Computed values

[RPBE//r²SCAN+rVV10] adsorbate-free m-HfO2(-111), etch step COF2(g) → COF (on 1 Hf and 1 O) + F (on 1 Hf) (COF2 breaking its C-F bond), 1.31 nm² cell (remark: not checked against measurements): adsorption energy of the reactant in the initial state, negative when bound = 0.03 eV, reaction energy with the separated reactants as the zero of energy = -1.79 eV
[PBE0-D3(BJ)/SMD//B3LYP-D4] aqueous reaction Si(NHSiH3)2(OH)-NHSiH3 + H3PO4 + H3O⁺ (Si–N cleavage, silicon nitride cluster model), 3 further explicit waters, etchant at 1 mol/L, its parts already together, an alternative to the lowest path found, associative path (remark: this method missed its lab check; ωB97M-V's Si-N barriers are far below those from measured etch rates): free energy of activation ΔG_act (25 °C, max. rise from reactants or any prior minimum) = 40.5 kJ mol⁻¹
[DFT-r2SCAN] low-density amorphous InGaZnO4 (4.75 g/cm³), Ga atom (bonded to 4 O at 1.81 to 1.87 Å), defect-free, quenched sample 7 (remark: such values missed their lab check; a learned potential made the glass): ⁷¹Ga NMR quadrupolar coupling parameter C_Q = -12.4 MHz, quadrupolar asymmetry = 0.51
[CCSD(T)//ωB97X-D3(BJ)] electron-induced dipolar dissociation of gaseous WSF2 into S⁻ and WF2⁺ (remark: not checked against measurements): thermodynamic energy threshold E_thr at 0 K = 11.87 eV
[r²SCAN+rVV10] bare monoclinic ZrO2(-111), surface O atom (bonded to 2 Zr, and to Si of the adsorbate; 0.1 Å above the adsorbate-free surface's top heavy atom) beside reacted SiF4 (split into F3Si (on O and Zr) and F (on Zr)), coverage 0.75 per nm² (remark: other products may be lower): shortest O–Zr bond length = 2.24 angstrom, max. O-Zr bond distance = 2.28 angstrom, O–Si bond length to the adsorbate = 1.59 angstrom
[DFT-HSE06] periclase (magnesia), oxygen–magnesium divacancy (VO–VMg), charge -1, spin 1/2, about C4v symmetry, nucleus: O with 5 Mg at 1.99 to 2.06 Å, 4.81 Å from the atom with the most spin, mean of 4 alike: ¹⁷O HFC principal value Aii (lowest in magnitude) = -6.42 MHz, oxygen-17 hyperfine interaction tensor eigenvalue with the middle absolute value = -6.42 MHz, oxygen-17 hyperfine interaction tensor eigenvalue farthest from zero = -11.3 MHz, core correction A1c to the ¹⁷O Fermi-contact hyperfine coupling = 1.08 MHz
[optB88-vdW//rev-vdW-DF2] adsorbed Ti(C6H6)2 on the Al-terminated γ-TiAl(110) surface (remark: the same calculation in rev-vdW-DF2 missed its lab check on binding energies): adsorption free energy in the harmonic approximation at 200 °C and 10 Pa = 0.45 eV, adsorption free energy in the harmonic approximation at 300 °C and 10 Pa = 0.70 eV, adsorption free energy in the harmonic approximation at 400 °C and 10 Pa = 0.95 eV
[rev-vdW-DF2] iridium monosilicide(201) surface (Pnma), outer planes as cut: Si/Ir/IrSi/IrSi at depths of 0.0/0.4/0.6/1.6 Å, axes: 5.6 × 3.3 × 6.3 Å (remark: not checked against measurements): surface energy σ = 2.63 J m-2
[ωB97M-V//ωB97X-D3(BJ)] gas-phase OH⁺ formation via e⁻ + CF3SO3H → CF3SO2 + OH⁺ + 2e⁻, parent molecule: trifluoromethanesulfonic acid (remark: not checked against measurements): thermodynamic energy threshold E_thr at 0 K = 16.71 eV
[r²SCAN+rVV10] pristine p(2×2)-reconstructed Ge(100) with buckled dimers, O atom (bonded to H and C; donating an H bond to O) of intact adsorbed acetylacetone (enol), coverage 0.78 per nm²: O–H bond length = 0.97 angstrom, O–C bond length = 1.43 angstrom, H-bond distance between its own H and the accepting O atom = 2.09 angstrom, Δz above the uppermost heavy atom of the adsorbate-free surface = 1.7 angstrom
[DFT-r2SCAN] fully strained In0.5Ga0.5P on GaAs(001), interface 2 (remark: the alloy is an ordered stand-in; not checked against measurements): conduction band offset (CBM of In0.5Ga0.5P less that of GaAs) = 0.20 eV
[DFT-r2SCAN] amorphous oxide with a metal composition of In:Ga:Zn = 4:2:3, O atom (bonded to 3 In and 1 Zn; 3.37 Å from the defect) at an O vacancy holding one H (charge +1; as H on metal; the missing O was bonded to 1 In, 1 Ga and 2 Zn; nearest metals Ga at 1.7 Å, Zn at 2.1 Å, In at 2.5 Å, Zn at 2.8 Å and Zn at 3.5 Å) (remark: not checked against measurements; a learned potential made the glass; without the cell's charged background, about 0.2 eV higher per unit of positive charge; with the core hole its sign may differ): initial-state oxygen 1s core-electron binding energy minus its mean value in the film without defects = 0.51 eV, initial-state contribution to the O 1s binding energy shift, referenced to the same atom with no defect present = 0.18 eV